Relaxed structures from a DFT study of a free-standing 1.17 nm thick (101) film of Ta2Si (I4/mcm); 18 atomic layers, both faces Ta-terminated and cut 0.34 Å above the next Si layer

They can include metastable forms, forms that only their symmetry keeps from distorting, and reference structures, such as a clean host or a free molecule. Many lattices were held, and may come from another functional.

A film (6 Si and 12 Ta atoms), relaxed in PBEsol:
18
Lattice="5.0425 0 0 1.2677 4.8805 0 0 0 25.5" pbc="T T F"
Si 0.625 0.512 7.71
Ta 1.942 2.833 7.792
Ta 4.425 4.66 8.326
Ta 4.416 2.146 9.443
Si 1.878 1.409 9.861
Ta 1.85 4.048 10.165
Ta 4.464 4.693 11.455
Si 3.158 2.431 11.753
Ta 0.63 1.757 12.13
Ta 1.877 4.082 13.37
Si 4.392 3.408 13.747
Ta 3.086 1.146 14.045
Ta 0.657 1.791 15.335
Si 5.672 4.431 15.639
Ta 3.134 3.693 16.057
Ta 3.125 1.179 17.174
Ta 5.607 3.006 17.708
Si 0.614 0.447 17.79

A film (6 Si and 12 Ta atoms), relaxed in r2SCAN:
18
Lattice="5.0425 0 0 1.2677 4.8805 0 0 0 25.5" pbc="T T F"
Si 0.632 0.512 7.668
Ta 1.975 2.829 7.752
Ta 4.426 4.679 8.275
Ta 4.431 2.152 9.417
Si 1.896 1.418 9.843
Ta 1.86 4.058 10.129
Ta 4.47 4.695 11.458
Si 3.157 2.44 11.742
Ta 0.629 1.76 12.117
Ta 1.878 4.079 13.383
Si 4.392 3.4 13.758
Ta 3.08 1.145 14.042
Ta 0.647 1.781 15.371
Si 5.654 4.421 15.657
Ta 3.119 3.687 16.083
Ta 3.123 1.16 17.225
Ta 5.575 3.01 17.748
Si 0.607 0.447 17.832
